DFT results

compound & theory & remark & refractive index & birefringence & measured \\
\hline
stibiocolumbite (NbSbO4) & r²SCAN0 & of the electrons alone, at long wavelengths & 2.22 & 0.0393 & refractive index 2.46 (stibiocolumbite, at 589 nm, greatest principal value) \\